Calculated properties

According to Golden-rule ionisation rates on PBE orbitals with energies corrected to HSE06, 4H-C with a thickness of 10 µm and a doping concentration of 1 × 10^16 cm^-3 has a holes' ionisation threshold of 7.98 eV.